Within LDA, α-PbO2-type TiO2 with 2 Lu for Ti and 1 O vacancy in 8 formula units (lowest arrangement found, stress-free) (remark: the same calculation in r2SCAN+rVV10 missed its lab check; the α-PbO2-type cell is probably only metastable; the α-PbO2-type cell is partly reconstructed; these methods wrongly put other TiO2 phases below rutile; the α-PbO2-type cell's phonons weren't tested) is found to have an energy relative to the rutile phase of -95.4 meV per formula unit. the gas-phase dissociative ionization e⁻ + Mo(NtBu)(NMe2)2 → Mo(NtBu)(NMe2) + NMe2⁺ + 2 e⁻ was studied in r2SCAN-D4//ωB97X-D3(BJ) (remark: not checked against measurements; a ground state's spin is unsure; the ion is taken intact, though it has a lower isomer), where its thermochemical threshold energy at 0 K equals 11.46 eV. Within r2SCAN ΔSCF on r2SCAN+rVV10 geometries, a C atom (bonded to H and 2 C, and to Rh of the surface) of intact adsorbed hexafluoroacetylacetone (enol) on pristine Rh(111) (coverage 1.01 per nm²) (remark: not checked against measurements) is found to have a core-level C 1s binding-energy shift (relative to C bonded to H and 2 C in gaseous Hhfac, after adding the adsorbate-free surface's work function) of -2.30 eV, an initial-state part of the C 1s shift (relative to C bonded to H and 2 C in gaseous Hhfac, after adding the adsorbate-free surface's work function) of 0.72 eV and a final-state (screening) part of the C 1s shift (relative to C bonded to H and 2 C in gaseous Hhfac, after adding the adsorbate-free surface's work function) of -3.02 eV. a regular O atom near the interface of amorphous SiO2 on amorphous InGaZnO4 (model 2) (1.3 Å into the amorphous InGaZnO4 from interface 2, total charge +1, reaction: O-H → H on another O, sought towards the channel's middle) was studied in HSE06 (remark: one path at one site in one model; not checked against measurements), where its forward barrier equals 1.36 eV, its reverse barrier equals 0.33 eV and its reaction energy (final less initial state) equals 1.03 eV. Within HSE06 on r2SCAN geometries, an In atom (bonded to 5 O; 2.97 Å from the defect) at an O vacancy (charge +2; the missing O was bonded to 2 In and 1 Ga; nearest metals Ga at 2.0 Å, Ga at 2.4 Å, In at 2.4 Å, In at 3.0 Å and Ga at 3.0 Å) in amorphous oxide with a metal composition of In:Ga:Zn = 1:3:2 (remark: such values missed their lab check, which had only other elements; a learned potential made the glass; includes a lasting rearrangement of the glass) is found to have a quadrupole coupling C_Q of ¹¹⁵In of -199 MHz. The reaction Ga* + 3 F* + 2 HCl(g) → GaFCl2(g) + 2 HF(g) at the added Ga atom (originally bonded to 6 F) on GaF3(01-12) slab with one more GaF3 unit (2.01 nm² cell) was studied in HSE06-D3(BJ)//r2SCAN+rVV10 (remark: r2SCAN+rVV10 missed its lab check on which materials etch), where its overall reaction energy per atom removed equals 1.57 eV. Within r2SCAN-D4/SMD//B3LYP-D4 with 12 explicit outer waters, the aqueous acid–base equilibrium [MoO2(C6H5O2)(OH)(H2O)] ⇌ H⁺ + [MoO2(C6H4O2)(OH)(H2O)]⁻ (ligand, in any protonation state: catecholate) (remark: the same calculation in ωB97M-V/SMD missed its lab check; the method's mean absolute error on like measurements is 2.6 log units) is found to have a pKa at 25 °C of 5.0. the second transition state in the aqueous cleavage of the Si-O bond of Si(OSiH3)2F-OSiH3 (a cluster model of SiO2) by HF2⁻ with NH4⁺ (3 further explicit waters, etchant at 1 mol/L, its parts already together, associative path; at this point: Si-O breaks and H transfer) was studied in ωB97M-V/SMD//B3LYP-D4, where its Si-O Wiberg bond order (bond to the leaving group) equals 0.21, its intrinsic atomic orbital charge on the central Si equals 2.00 e and its intrinsic atomic orbital charge on the leaving O equals -0.88 e.